{"compound": "tetragonal Au4Sr2GeSi3", "space_group": "P-4m2", "method": "r2SCAN", "wavelength of the reflectance dip [nm]": 420, "dip reflectivity R_dip [%]": 43}
{"compound": "rhombohedral Os3MgK2O12", "space_group": "R-3m", "method": "r2SCAN", "ΔHf [eV atom⁻¹]": -1.47}
{"compound": "C16H15N3O5", "space_group": "P-1", "method": "r²SCAN+rVV10", "me* along [1−10] [m_e]": 6.7, "me* along [110] [m_e]": 13}
{"compound": "C12H8CdN2O5", "space_group": "P-1", "method": "r²SCAN+rVV10", "Bader partial charge averaged over N sites [e]": -1.33, "Bader partial charge averaged over H sites [e]": 0.24, "Bader partial charge averaged over Cd sites [e]": 1.38, "Bader partial charge averaged over C sites [e]": 0.47, "Bader partial charge averaged over O sites [e]": -1.25}
{"compound": "K2Cr4O13", "space_group": "Pc", "method": "r2SCAN", "ΔHf [eV atom⁻¹]": -1.87}
{"compound": "trigonal PdLi2I6", "space_group": "P-31m", "method": "r²SCAN+rVV10", "magnitude of CQ(I) [MHz]": 1274, "position of the highest-frequency peak in the iodine NQR spectrum [MHz]": 381}
{"compound": "monoclinic Ce2BaSi2S8", "space_group": "Cc", "method": "r²SCAN+rVV10", "magnetization M [Bohr magnetons per atom]": 0.15}
{"compound": "hexagonal In5PtY3", "space_group": "P-62m", "method": "r2SCAN", "modulus of rigidity [GPa]": 48.9, "E [GPa]": 121, "lateral contraction ratio ν": 0.24, "mass density [g/cm³]": 7.95, "inverse volume compressibility [GPa]": 78.3, "A^U": 0.25}